Computed values

Cs$_{2}$CuGaCl$_{6}$ (space group Fm$\bar{3}$m) by HSE -> theoretical E$_{g}$^dir 1.13 eV